With HSE06, we obtain for Al on Hf's site next to F on O's site in monoclinic HfO2 (P21/c) (charge +1, spin 1/2, on the O site with 3 Hf at a mean 2.08 Å, about C1 symmetry, nucleus: Hf with 7 O at 2.04 to 2.21 Å, 2.21 Å from the atom with the most spin) (remark: a lower, rearranged state exists; the isotropic part lacks core polarization) a ¹⁷⁷Hf Fermi contact hyperfine interaction of -14.4 MHz and a dipolar ¹⁷⁷Hf hyperfine coupling constant T (A∥ = a_iso + 2T) of 0.51 MHz.